* FrK₂Cu₃As₂ in R-3m, no. 166: r2SCAN+rVV10 electron density-of-states effective mass 0.35 m₀, conduction-band effective DOS at 300 K 5.2e+18 per cm³, CB1–CB2 separation 0.60 eV, effective mass of holes 0.99 m₀, m_h* (DOS) 2.1 m₀, valence-band effective DOS at 300 K 7.4e+19 per cm³